Simulation summary

Crystal; System; Method; Remark; Binding energy Eb of the hafnium 4f7/2 level with respect to the vacuum level of the surface without adsorbates (calibrated to one measured line) [eV]
hydroxylated monoclinic HfO2(-111), with 2.3 terminal OH and 2.3 bridging OH per nm²; "surface Hf atom (bonded to 6 O, and to O of the adsorbate; 1.8 Å below the adsorbate-free surface's top heavy atom) beside intact adsorbed acetic acid, coverage 0.76 per nm²"; PBEsol ΔSCF on r2SCAN+rVV10 geometries; "its lab check passed, but had no case like this; its calibration, in a metal, may not carry over; at best metastable, as a reacted form is lower; less sure for a transition metal in a compound"; 21.16